wurtzite GaN (P6_3mc), pair made of a gallium vacancy defect and substitutional calcium on the gallium site, total spin moment of 1 μB in the -1 charge state and 2 μB in the -2 charge state, with a metastable structure in the -1 charge state | DD-r²SCAN (remark: may be a broken-symmetry spin state; one charge is never the lowest (negative U); the pair isn't bound at some charges) | transition level above valence band (-1/-2): 1.93 eV | transition level below conduction band (-1/-2): 1.76 eV
4H-CSi, pair made of a carbon vacancy defect and substitutional aluminum on the silicon site, most stable geometry for each charge state | DD-r²SCAN (remark: its two charges lie on unlike sites or axes; not checked against measurements) | transition level above valence band (+1/0): 2.11 eV | pressure coefficient of the transition level's height above the valence band (+1/0): -3 meV/GPa | pressure coefficient of the transition level's depth below the conduction band (+1/0): 6 meV/GPa
HfZrO4 (hafnium zirconium oxide) (Cmmm), platinum in an interstitial position | r²SCAN with HSE06 band edges (remark: a lower state may be missing; spin-orbit coupling matters here, and is left out; less sure for a partly filled d or f shell; an unsure finite-size correction; the host's gap may be too narrow) | transition level above valence band (+4/+2): 2.00 eV | transition level below conduction band (+4/+2): 3.30 eV
rhombohedral BaO3Ti (R3m), substitutional manganese on the titanium site | r²SCAN with HSE06 band edges (remark: less sure for a partly filled d or f shell; a charge may not be stable; the host's gap is unsure; this method missed its lab check) | transition level above valence band (-1/-2): 2.50 eV | transition level below conduction band (-1/-2): 1.46 eV